Simulation summary

At the RPBE on r2SCAN geometries level, Re_i in amorphous Ti35Al15N50 (relaxed from the largest voids, mean over sites) (remark: the same calculation in r2SCAN missed its lab check; a learned potential made the glass; single hops understate the barrier to diffusion) shows a minimum single-hop barrier of 1.65 eV and a solution energy at the saddle point of the lowest-barrier hop, relative to bulk Re of 3.87 eV. At the RPBE on r2SCAN geometries level, Ta_i in amorphous Ta39Al14N47 (relaxed from the largest voids, mean over sites) (remark: the same calculation in r2SCAN missed its lab check; a learned potential made the glass; single hops understate the barrier to diffusion) shows a minimum single-hop barrier of 1.67 eV and a solution energy at the saddle point of the lowest-barrier hop, relative to bulk Ta of 3.01 eV. According to PBEsol on r2SCAN geometries, an extra V atom in amorphous NbN (relaxed from the largest voids, mean over sites) (remark: the same calculation in r2SCAN missed its lab check; a learned potential made the glass; the electronic state varies in some hops; the glass settled further at some sites; other atoms move most in some hops; some hops don't start from their lowest state; single hops understate the barrier to diffusion) has a minimum single-hop barrier of 1.84 eV and a solution energy at the saddle point of the lowest-barrier hop, relative to bulk V of 1.03 eV. At the r2SCAN level, K_i in amorphous Hf41Si11N48 (relaxed from the largest voids, mean over sites) (remark: this method missed its lab check; a learned potential made the glass; other atoms move most in some hops; single hops understate the barrier to diffusion) shows a minimum single-hop barrier of 1.07 eV and a solution energy at the saddle point of the lowest-barrier hop, relative to bulk K of 2.65 eV. According to PBEsol on r2SCAN geometries, K_i in amorphous Ta39Al14N47 (relaxed from the largest voids, mean over sites) (remark: the same calculation in r2SCAN missed its lab check; a learned potential made the glass; single hops understate the barrier to diffusion) has a minimum single-hop barrier of 2.99 eV and a solution energy at the saddle point of the lowest-barrier hop, relative to bulk K of 4.72 eV. At the r2SCAN level, B_i in amorphous W2C (relaxed from the largest voids, mean over sites) (remark: this method missed its lab check; a learned potential made the glass; the glass settled further at some sites; other atoms move most in some hops; some hops end in hardly any well; single hops understate the barrier to diffusion) shows a minimum single-hop barrier of 0.97 eV and a solution energy at the saddle point of the lowest-barrier hop, relative to bulk B of 0.80 eV. At the PBEsol on r2SCAN geometries level, Bi_i in amorphous Ir45Ta55 (relaxed from the largest voids, mean over sites) (remark: the same calculation in r2SCAN missed its lab check; a learned potential made the glass; single hops understate the barrier to diffusion) shows a minimum single-hop barrier of 1.62 eV. At the r2SCAN level, Be_i in amorphous Ru50Ti50 (relaxed from the largest voids, mean over sites) (remark: this method missed its lab check; a learned potential made the glass; the glass settled further at some sites; single hops understate the barrier to diffusion) shows a minimum single-hop barrier of 0.85 eV. At the r2SCAN level, Si_i in amorphous Pd80Si20 (relaxed from the largest voids, mean over sites) (remark: this method missed its lab check; a learned potential made the glass; some hops end in hardly any well; single hops understate the barrier to diffusion) shows a minimum single-hop barrier of 0.51 eV. At the RPBE on r2SCAN geometries level, Si_i in amorphous Ru80P20 (relaxed from the largest voids, mean over sites) (remark: the same calculation in r2SCAN missed its lab check; a learned potential made the glass; some hops end in hardly any well; other atoms move most in some hops; single hops understate the barrier to diffusion) shows a minimum single-hop barrier of 0.78 eV. According to r2SCAN, Cu_i in amorphous TiN (relaxed from the largest voids, mean over sites) (remark: this method missed its lab check; a learned potential made the glass; single hops understate the barrier to diffusion) has a minimum single-hop barrier of 1.23 eV. At the r2SCAN level, Re_i in amorphous NbN (relaxed from the largest voids, mean over sites) (remark: this method missed its lab check; a learned potential made the glass; other atoms move most in some hops; the glass settled further at some sites; some hops end in hardly any well; single hops understate the barrier to diffusion) shows a minimum single-hop barrier of 1.97 eV and a solution energy at the saddle point of the lowest-barrier hop, relative to bulk Re of 3.40 eV.